the aqueous cleavage of the Ge-O bond of Ge(GeH3)(OH)2-OGeH3 (a cluster model of germanium's native oxide) by OH⁻, 3 further explicit waters, etchant at 1 mol/L, associative path | ωB97M-V/SMD//B3LYP-D4 (remark: this method missed its lab check; the change with temperature is unreliable) | activation free energy at 80 °C (largest rise from the reactants or any earlier minimum): 45.2 kJ mol⁻¹ | log10 of the Eyring rate constant per bond (s⁻¹) at 80 °C and 1 M etchant: 6.2
hydroxylated (0001) surface of α-Al₂O₃ at a bridging OH coverage of 15.3 nm⁻², band of the O-H stretch of weakly hydrogen-bonded OH bonded to two Al (2 modes per cell) at the reacting site before the step O-H* + O-HfCl3* → (O)2HfCl2* + HCl (earlier: HfCl4 binds at O-H and loses Cl as HCl), 1.4 nm² per periodic cell | rev-vdW-DF2 | mean length of the bonds involved in the stretch: 0.976 angstrom
atomic Al adsorbed on Al/Sc-terminated Al3Sc(111) precovered with 15.3 Al per nm², slab cell with a surface area of 2.03 nm² | r2SCAN+rVV10//rev-vdW-DF2 (remark: the same calculation in rev-vdW-DF2 missed its lab check on clean surfaces; an adsorbed state may be short-lived; the clean surface's cell may differ in width) | ΔE_ads relative to the clean surface (positive = weaker adsorption): 0.47 eV
fluorine-doped 2H-MoS₂ (P63/mmc) at a doping concentration of 2.3×10²¹ cm⁻³ (6.25% of S sites), no SOC, bulk layered, periodic neutral dopants at the undoped r2SCAN+rVV10 lattice constants, m site | r2SCAN on r2SCAN+rVV10 geometries (remark: not checked against measurements; another form is close in energy, and other methods may prefer it) | mag. moment/dopant: 1 μ_B | on-site magnetic moment of fluorine: 0.05 μ_B | magnetic moment on the ligands of F: 0.91 μ_B
NH₂/NH-terminated β-Si₃N₄(0001) (6.0 NH₂ nm⁻², 6.0 NH nm⁻²), band of the twist of NH2 bonded to two Si (mixed with the Mo-N stretch of N bonded to Mo and Si; one mode per cell) at the reacting site after the step N-H* + MoF6 → N-MoF5* + HF, 1.5 nm² per periodic cell | r2SCAN+rVV10 (remark: other bonds also changed, which the equation doesn't show; the product may have lower forms) | relative contribution of the named vibration to the band: 55 %
amorphous indium-gallium oxide (1:2 In:Ga), O atom (bonded to 2 In and 1 Ga at 1.82 to 2.18 Å), pristine structure from quench run 8 | r2SCAN with semicore states (remark: such values missed their lab check; a learned potential made the glass) | C_Q(¹⁷O): 5.19 MHz
hexagonal La₂O₃ (space group P-3m1), Sc_La, q = +1, S = 1/2, approximate Cs symmetry | r2SCAN on HSE06 geometries | total lanthanum spin population: -0.02 electrons | total oxygen spin population: 1.03 electrons | total scandium spin population: -0.01 electrons
wurtzite BeO (space group P63mc), Zn migration by the vacancy mechanism, path: the lowest for long-range travel within one plane, on Be's site, paired with a vacancy of Be, charge -2 | r2SCAN meta-GGA (remark: a rival form or path lies close; not checked against measurements) | lowest principal component of the activation elastic dipole tensor, transition state minus the orientation average of the ground state (positive if the crystal expands): -5.3 eV | second-largest eigenvalue of the migration dipole tensor P_sad − ⟨Pgs⟩, ground state averaged over its orientations, positive sign for dilation: -1.3 eV | largest principal value of the saddle-point elastic dipole tensor relative to the orientationally averaged ground-state dipole tensor (positive for lattice expansion): 6.0 eV
inward sulfur diffusion at CoSi₂(111) (Si-terminated), S areal density 2.0 nm⁻², initial state: most stable surface site, final state: most stable subsurface site no deeper than 2.58 Å | rev-vdW-DF2 (remark: not checked against measurements; the thin clean slab is slightly more stable with its upper planes slid; a lower route may have been missed; the saddle leads to a state with a displaced host atom) | overall activation energy (no ZPE): 4.37 eV | zero-point energy correction to the barrier: 0.01 eV
wurtzite GaN (space group P63mc), Hg on Ga's site, charge +1, spin 1, about Cs symmetry, nucleus: Ga with 4 N at 1.93 to 1.95 Å, 3.91 Å from the atom with the most spin, mean of 2 alike | DD-PBE0 on HSE06 geometries (remark: the isotropic part lacks core polarization) | isotropic hf interaction constant a of ⁶⁹Ga: -17.1 MHz | ⁶⁹Ga anisotropic hyperfine parameter b (A∥ = a + 2b): 1.21 MHz
argutite (GeO₂), v_Ge, spin state with total moment 1 μB for defect charge -3 and 0 μB for defect charge -4 | DD-r2SCAN (remark: the carrier changes its orbital on the way; from an extrapolated curve; such barriers missed their lab check, and real ones can be far lower) | classical hole capture barrier at charge -4 from the configuration coordinate diagram: 0.33 eV
the reaction SiH3N(CH3)2* → N(CH3)2* + SiH3* on Si-terminated Mo3Si(110) precovered with 5.9 I per nm², 1.35 nm² cell | harmonic transition-state theory on rev-vdW-DF2 (remark: this method missed its lab check on clean surfaces' barriers; the layer rearranges into a higher form than its reference, and a lower one may exist; may be too fast, as any rise to the separated fragments isn't counted) | decadic logarithm of the forward rate coefficient in s⁻¹ at 200 °C: -13.6 | decadic logarithm of the forward rate coefficient in s⁻¹ at 300 °C: -9.5 | decadic logarithm of the forward rate coefficient in s⁻¹ at 400 °C: -6.7 | log10(reaction probability per collision from the gas) at 300 °C, site blocking by the layer ignored: -22.7
NH3 adsorbed on Ru(10-15) precovered with 1.8 PhEt per nm², 1.69 nm² cell, PhEt: ethylbenzene | r2SCAN+rVV10//rev-vdW-DF2 (remark: the same calculation in rev-vdW-DF2 missed its lab check on clean surfaces) | energy of adsorption (negative = exothermic): -1.03 eV
interstitial H near the amorphous SiO₂/β-Ga₂O₃(010) interface, 5.3 Å into the β-Ga2O3 from interface 2, bonded to 1 O at charge +1, bonded to 1 O at charge -1 | HSE06 hybrid DFT (remark: one site in one model; the H stays a proton, with its electrons on the stack's own atoms; this method missed its lab check; includes rebonding) | 1D configuration coordinate offset ΔQ, charge states +1/-1: 11.1 amu^½ Å
Si vacancy defect near the (111) Si/SiO₂ interface, 1.5 Å into the Si from interface 2, at a site bonded to 4 Si | HISS (remark: one site in one model; the defect moves or rebonds away from this site; includes a wider rearrangement of the stack; the same calculation in HSE06 missed its lab check) | Hubbard U of the defect level, U_eff, with q = +1 as the middle charge state: 0.53 eV
surface dissociation step SiHF₂* + * → SiHF* + F* on Si/Ti-terminated Ti₅Si₃(0001) | harmonic transition-state theory on r2SCAN+rVV10//rev-vdW-DF2 (remark: the same calculation in rev-vdW-DF2 missed its lab check on barriers; run without spin, with rev-vdW-DF2's change with spin added; the program warned about an electronic state; the barrier may be too low, as DFT didn't follow the whole path) | decadic logarithm of the forward rate coefficient in s⁻¹ at 200 °C: 7.6 | decadic logarithm of the forward rate coefficient in s⁻¹ at 300 °C: 8.6 | decadic logarithm of the forward rate coefficient in s⁻¹ at 400 °C: 9.2 | log10(k_rev/s⁻¹) at 300 °C, per site at unit coverages: 1.6
a free-standing (100) film of 6 cation layers cut from polar orthorhombic (Pca21) HfO2, polar axis c, 1×2 cell, bare, doped with 1 Be for Hf and 1 O vacancy per 51 Å² cell, dopants in the outermost cation layer | r2SCAN+rVV10 (remark: not checked against measurements; the doped film is only metastable) | site-averaged beryllium effective coordination number: 3.1 | average bond length around beryllium: 1.626 angstrom | average q_Bader(Be): 1.74 e | minimum distance r_min from Be to the O vacancy site: 3.11 angstrom | average bond vector change in regions remote from the dopants: 0.01 angstrom
gaseous ReOBr, name: bromooxorhenium | binary-encounter-Bethe (BEB) theory on G0W0 levels//ωB97X-D3(BJ) (remark: not checked against measurements) | electron-impact TICS at 10 eV: 0.282 Å² | electron-impact TICS at 12 eV: 0.926 Å² | electron-impact TICS at 15 eV: 2.57 Å² | electron-impact TICS at 20 eV: 5.30 Å² | electron-impact TICS at 30 eV: 8.57 Å² | electron-impact TICS at 50 eV: 11.0 Å²
Si-terminated CoSi₂(111)/Si-terminated 3C-SiC(111) coincidence interface with Ru on the Co site, solute coverage 1 atom per 1.10 nm², 9:13 coincidence cell, 13.9° rotation, SiC strained 1.5% and 1.5% | GGA-PBEsol (remark: not checked against measurements; an idealized interface, with no sites tried inside the SiC) | solute binding energy at the most stable site relative to a substitutional site in bulk CoSi₂, negative if bound: -0.73 eV
CNb (space group Fm-3m), Os impurity, chemical-potential range limited by precipitation of the pure elements or by vacancies forming spontaneously, without other compounds as competing phases | r2SCAN meta-GGA (remark: not checked against measurements; this route is in doubt) | activation energy for interstitial diffusion at equilibrium under Nb-rich conditions, referenced to the most stable site: 7.49 eV | activation energy for interstitial diffusion at equilibrium under C-rich conditions, referenced to the most stable site: 7.56 eV
α-cristobalite SiO2(101) with 4.9 single silanols per nm², reaction O-BMe2* + NH3 → O-BMe(NH2)* + CH4 (co-reactant's ligand exchange; following O-H* + BMe3 → O-BMe2* + CH4; the grafted B is bonded to one O of the surface), 1.63 nm² cell | transition-state theory on rev-vdW-DF2//r2SCAN+rVV10 (remark: r2SCAN+rVV10 missed its lab check on barriers) | lg(k/s⁻¹) for passage over the barrier from the adsorbed state at 300 °C: -0.5 | lg(k/s⁻¹) for passage over the barrier from the adsorbed state at 400 °C: 1.3
bare (111)-oriented rhodium surface, ordered monolayer of the phosphonic acid C18H39O3P (R-PO(OH)2 → RPO3* + H2, R = octadecyl), areal density 3.22 nm⁻², 1-molecule supercell | rev-vdW-DF2 (remark: this kind of calculation missed its lab check; such tilts were far too large) | tail tilt angle θ from the surface normal: 57 deg
SiH3N(CH3)2 adsorbed on Si-terminated TaSi2(10-12) precovered with 7.9 Cl per nm², 1.53 nm² cell | RPBE//rev-vdW-DF2 (remark: the same calculation in rev-vdW-DF2 missed its lab check on clean surfaces; the surface itself rearranges; the layer rearranges into a higher form than its reference, and a lower one may exist; an adsorbed state may be short-lived; it may split as it lands; the layer has a lower arrangement that the search missed; may include a further rebuilding of the surface) | energy of adsorption (negative = exothermic): 1.09 eV | ΔE_ads relative to the clean surface (positive = weaker adsorption): 1.60 eV
missing O atom with 2 H atoms added, near the boundary of amorphous Hf₀.₅Zr₀.₅O₂ on amorphous SiO₂, 1.2 angstroms inside the Hf₀.₅Zr₀.₅O₂ (amorphous) from interface 1 | r2SCAN meta-GGA (remark: one site in one model; not checked against measurements) | binding energy relative to 2 separated H interstitials 4.5 Å deep in amorphous Hf₀.₅Zr₀.₅O₂ (positive for binding), with the Fermi level at the a-Hf₀.₅Zr₀.₅O₂ CBM: -3.28 eV
wurtzite AlN, Nᵢ-B_Al, charge +1, spin 1, about Cs symmetry, nucleus: N with 1 N at 1.27 Å, 1 B at 1.62 Å and 1 Al at 2.02 Å, part of the defect and with the most spin | DD-PBE0 on HSE06 geometries (remark: the ground state is unsure; the sign means little, as η is near 1) | ¹⁴N nuclear quadrupole coupling constant: 0.89 MHz
monoclinic Ga₂O₃, Gaᵢ-N_O, charge +1, spin 1/2, on the O site with 3 Ga at a mean 1.87 Å, about Cs symmetry, nucleus: O with 3 Ga at 1.83 to 1.85 Å, 1.85 Å from the atom with the most spin | HSE06 hybrid DFT (remark: this charge is never the stable one) | principal component of A(¹⁷O) with the smallest absolute value: -89.3 MHz | oxygen-17 hyperfine interaction tensor eigenvalue with the middle absolute value: -89.5 MHz | ¹⁷O principal hyperfine coupling constant (largest in magnitude): -116 MHz | core-polarisation term of the isotropic ¹⁷O HFCC: 5.40 MHz
bare (111)-oriented iridium surface, O atom (in C10H9Co2O4; bonded to C; O-C 1.14 Å; one of 2 alike) of reacted dicobalt hexacarbonyl tert-butylacetylene (split into C10H9Co2O4 (on Ir), 2 × CO (on Ir) and H (on Ir)), at a coverage of 0.63/nm² | r2SCAN+rVV10 (remark: other products may be lower) | z coordinate relative to the highest non-hydrogen atom of the slab without adsorbate: 4.9 angstrom
Pca2₁ Hf₀.₅Zr₀.₅O₂ with 6.25% Sn on the cation sites, ε = +2% (biaxial), (111) film, Hf₁₅Zr₁₅Sn₂O₆₄ SQS supercell, uniform P reversal, oxygen moving across the cation planes via a Pbcm structure | GGA-PBEsol (remark: the same calculation in r2SCAN+rVV10 missed its lab check; real films switch at far lower fields) | intrinsic coercive field from the maximum slope of the switching path, forward: 15.7 MV/cm | backward intrinsic coercive field (maximum-slope estimate from the switching path): 16.5 MV/cm
amorphous gallium-zinc oxide (1:5 Ga:Zn), Zn atom (bonded to 4 O; 2.20 Å from the defect) at an O vacancy (charge +2; the missing O was bonded to 2 Ga and 1 Zn; nearest metals Ga at 1.9 Å, Zn at 2.2 Å, Zn at 3.3 Å, Zn at 3.5 Å and Zn at 3.5 Å) | LAK on r2SCAN geometries (remark: such values missed their lab check; a learned potential made the glass; includes a lasting rearrangement of the glass) | ⁶⁷Zn NMR quadrupolar coupling parameter C_Q: 15.7 MHz
the first transition state in the aqueous cleavage of the Si-O bond of Si(OH)3-OB(OH)2 (a cluster model of borosilicate glass) by HO2⁻ (keeping its O-O bond), 3 further explicit waters, etchant at 1 mol/L, associative path; at this point: Si-O forms | ωB97M-V/SMD//B3LYP-D4 | Wiberg bond index of the Si–O bond to the leaving group: 0.59 | IAO-derived charge of the silicon center: 1.89 e | IAO charge on the leaving O: -0.89 e | Wiberg index of the developing Si···O bond: 0.24
As dangling bond (backed by two Ga) with added SH near the interface of Al2O3 on As-terminated GaAs(001), 0.7 Å below the upper Al₂O₃/As-terminated GaAs(001) interface (interface 1), in the GaAs | r2SCAN meta-GGA (remark: one site in one model; the site was built around H, so may be tight; a lower structure may be missing; the passivant doesn't stay bonded at the defect; the defect moves or rebonds away from this site; not checked against measurements) | SH binding energy (positive = bound) vs. the free radical, charge state 0 before and after: 2.61 eV | SH removal energy to a free SH radical with EF at the GaAs valence-band maximum: 1.88 eV | Eb relative to an isolated SH radical (positive if bound), EF at midgap of GaAs: 2.30 eV | energy released on binding a free SH radical, EF at the CBM of GaAs: 2.22 eV
bare wurtzite ZnO(10-10), surface O atom (bonded to 3 Zn, and to Si of the adsorbate; 0.1 Å above the adsorbate-free surface's top heavy atom) beside the adsorbed product of the step SiH(NMe2)3 → SiH(NMe2)2* + NMe2*, coverage 0.75 per nm² | r2SCAN+rVV10 (remark: the product may have lower forms) | shortest O–Zn bond: 2.04 angstrom | maximum O–Zn bond length: 2.23 angstrom | O(surface)-Si(adsorbate) bond distance: 1.64 angstrom